DFT results

Task: estimate the DD-PBE0 on HSE06 geometries result for a Li–Li defect pair (Li_i–Li_Ga) in GaN (charge +1, spin 1, about Cs symmetry, nucleus: Li with 4 N at 1.96 to 2.15 Å, 1 Li at 2.09 Å and 3 Ga at 2.48 to 2.51 Å, part of the defect, 2.0 Å from the atom with the most spin).
Answer: contact hyperfine coupling to the lithium-7 nucleus 5.86 MHz, lithium-7 axial hyperfine parameter (A∥ − a_iso)/2 1.98 MHz, nuclear quadrupole coupling constant of lithium-7 0.23 MHz and Voronoi spin population of the atom 0.038 electrons